First-principles data

- Ta2MoWN2 (space group P21/m, #11): SevenNet-0 (machine-learned potential) volume per atom 12.6 Å³ per atom
- NbCu7 (space group Fm-3m, #225), ε_biax = -1.6% in the (001) plane: PBEsol+DMFT highest long-lived on-site d-electron moment in the paramagnetic (PM) phase 1.033 μ_B, largest equal-time local magnetic moment of any d shell 2.012 μ_B, mass enhancement factor 1.595
- Y4Zn3Ga (space group R-3m): PET-OMat-S (machine-learned potential) (remark: without LO-TO splitting) highest phonon wavenumber at q = 0 (without LO–TO splitting) 154 1/cm
- Sr3Fe2O4Br2 (space group I4/mmm, #139): DFT (PBEsol) (remark: without LO-TO splitting) highest phonon wavenumber at q = 0 (without LO–TO splitting) 505 1/cm
- Ag2Al2STe3 (space group Pc, #7), P1 ordering, 42% unlike pairs: DFT (PBEsol) ΔH_f -0.38 eV atom⁻¹
- LaFe4Al8 (space group I4/mmm, #139), under an applied pressure of 5 GPa: HISS DOS within ~0.4 eV of E_F 0.257 states/eV per atom, spin polarization P close to the Fermi level -17.76 %, largest atomic spin magnetic moment 2.761 μ_B
- CIF3 (space group Cmc21): optB88-vdW theoretical E_g (direct) 2.778 eV
- MgBr2 (space group Fm-3m): DFT (PBEsol) (remark: doubtful: the cell is unstable against strain in DFT) elastic stiffness coefficient c11 119.8 GPa, elastic stiffness coefficient c12 4.96 GPa, elastic stiffness coefficient c44 -14.34 GPa
- LaFeO3 (space group P4mm, #99): hybrid DFT (HSE06) theoretical band gap 3.63 eV
- CaCoGe (space group Pnma), at 6 GPa: DFT (r2SCAN) bulk modulus B 115 GPa
- Hg2InGa4 (space group C2/m): optB88-vdW (remark: doubtful: it includes the strain energy of another functional's geometry) ΔH_f 0.08 eV atom⁻¹
- MgTaCo4Ga2 (space group P4/mmm), +1.5% uniaxial strain along [110]: DFT (PBEsol) magnetic moment per atom 0.12 μ_B/atom